First-principles data

PBEsol predicts that NaInO2 (R-3m) (remark: doubtful) has a c-axis phonon thermal conductivity κ_ph at T = 300 K of 4.706 W/(m K).